DFT results

- Al17 Ca47 Sc2 [P1], species: N2: DFT (r2SCAN) negative of the reaction energy for N2 uptake 7.06 eV per molecule, relative mass taken up as N2 in the first step 1.9 %
- Al1 Co3 Fe2 [P-3m1], species: N2: DFT (r2SCAN) negative of the reaction energy for N2 uptake 4.17 eV per molecule, relative mass taken up as N2 in the first step 4.4 %